[B3PW91] HgTe in F-43m, -1.5% uniaxial strain along [110], other dimensions held: uniaxial normal stress (compression negative) = -0.959 GPa
[DFT (PBEsol)] hexagonal Ga2Sb in P6_3/mmc, uniaxial strain ∥ [0001]: -1.2%: uniaxial normal stress (compression negative) = -0.466 GPa
[DFT (PBEsol)] hexagonal SrHgSi in P6_3/mmc, uniaxial strain ∥ [0001]: +2.4% (remark: doubtful: the k-mesh, or the interpolation on it, may be too coarse): uniaxial normal stress (compression negative) = 0.963 GPa
[DFT (PBEsol)] monoclinic LiVF6 in C2/m, uniaxial strain ∥ [001]: +2.4% (remark: doubtful: two programs disagree under PBEsol): uniaxial normal stress (compression negative) = 0.575 GPa
[TM] tetragonal cadmium diarsenide (CdAs2) in I4_122, uniaxial strain ∥ [110]: -1.5%: uniaxial normal stress (compression negative) = -0.962 GPa
[EAM (force field)] Co2PdPt5 in I4/mmm, +2.4% uniaxial strain along [001], other dimensions held: uniaxial normal stress (compression negative) = 8.157 GPa
[DFT (r2SCAN)] delafossite PdCoO2 in R-3m, +0.5% uniaxial strain along [0001]: uniaxial normal stress (compression negative) = 2.542 GPa
[hybrid DFT (HSE06)] tetragonal Sc5Co4Ni in P4/mmm, uniaxial strain ∥ [100]: +2.4%: uniaxial normal stress (compression negative) = 3.446 GPa
[DFT (PBEsol)] Ba2WO5 in Pnma, +3.6% uniaxial strain along [100], other dimensions held: uniaxial normal stress (compression negative) = 3.488 GPa
[r²SCAN-L] hexagonal Cs3AgTe in P6_3/m, uniaxial strain ∥ [0001]: -0.5%: uniaxial normal stress (compression negative) = -0.122 GPa